At the PBEsol level, the (110) surface of Ni2CuAl (Pmm2) (8.3 Å film) shows a WF of 4.85 eV.